{"formula": "amorphous SiO2 with a methylated surface, used as a model of SiOCH, having 2.8 Si-CH3 and 1.4 OH per square nanometer", "case": "methylsilane adsorbed, cell footprint 1.45 nm², gas pressure set to 10 Pa", "xc": "transition-state theory on rev-vdW-DF2//r2SCAN+rVV10", "remark": "not checked against measurements; one patch of a glass that a learned potential made; the slab may have a lower form", "lg θ_eq for molecular adsorption at 250 °C, with no reactions considered": -7.5}